Simulation summary

Formula & System & Theory & Net spin on all the Au atoms [electrons] & Net spin on all the C atoms [electrons] & Net spin on all the Si atoms [electrons] \\
\hline
4H-SiC & Au-on-Si substitution (AuSi), 4H polytype, charge 0, spin 3/2, on the hexagonal site of Si, about C3v symmetry & PBEsol on HSE06 geometries & 0.59 & 2.06 & 0.35 \\